| compound | space group | system | theory | remark | surface energy [J/m2] |
|---|---|---|---|---|---|
| trigonal Pd$_2$NiSb$_6$ (10$\bar{1}$0) | P$\bar{3}$1m | thickness t = 5.7 Å | r2SCAN | - | 0.68 |
| orthorhombic Ni$_5$As$_2$ (110) | Ibam | thickness t = 10.3 Å | HSE06 | doubtful: it includes the strain energy of another functional's geometry | 1.34 |
| V2IrC | P63/mmc | (11-20) surface, 4.2 Å film | PET-OMat-S (machine-learned potential) | - | 3.01 |
| cubic Ca$_2$AuGa (110) | Fm$\bar{3}$m | thickness t = 10.2 Å | PBEsol | - | 0.73 |
| tetragonal Mg$_8$Ga (001) | I4/mmm | thickness t = 8.8 Å | MACE-MPA-0 (machine-learned potential) | - | 0.67 |
| monoclinic In$_2$Ti$_2$O$_7$ (110) | C2/m | thickness t = 15.6 Å | r2SCAN | - | 1.10 |
| orthorhombic In$_2$GaTe$_2$Se (100) | Imm2 | thickness t = 8.4 Å | r2SCAN | - | 0.30 |
| tetragonal CrAl$_4$ (100) | I4/m | thickness t = 9.7 Å | SevenNet-l3i5 (machine-learned potential) | - | 1.43 |
| rhombohedral AgCu$_8$ (0001) | R$\bar{3}$ | thickness t = 18.8 Å | PET-OMAD-S (machine-learned potential) | - | 1.68 |
| L21 ScCu$_2$Al (110) | - | thickness t = 6.5 Å | SOGGA | - | 1.76 |
| Hg2SiS4 | I-42m | (101) surface, 5.0 Å film | PBEsol | - | 0.14 |
| rhombohedral MgSc$_2$Se (11$\bar{2}$0) | R$\bar{3}$m | thickness t = 7.2 Å | vdW-DF2 | doubtful: it includes the strain energy of another functional's geometry | 0.75 |
| rhombohedral indium sesquitelluride (10$\bar{1}$1) | R$\bar{3}$c | thickness t = 9.2 Å | r2SCAN | - | 0.00 |
| trigonal PdAu$_3$In$_3$Sn$_3$ (11$\bar{2}$0) | P3m1 | thickness t = 8.9 Å | r2SCAN | - | 0.74 |
| Ti2TaW2Mo4 | C2/m | (100) surface, 19.1 Å film | rVV10 | doubtful: it includes the strain energy of another functional's geometry | 3.28 |
| YAlC | Cmcm | (110) surface, 16.2 Å film | vdW-DF-cx | doubtful: it includes the strain energy of another functional's geometry | 2.34 |